α-gallium(III) oxide, Mg at an interstitial site, in the q = +2 charge state | GGA-PBEsol | distance from Mg to O (the 6 nearest O): 2.01 Å | stretching force constant between Mg and O (the 6 nearest O): 4.2 eV/Å² | distance from Mg to Ga (the 2 nearest Ga): 2.38 Å | stretching force constant between Mg and Ga (the 2 nearest Ga): 8.5 eV/Å²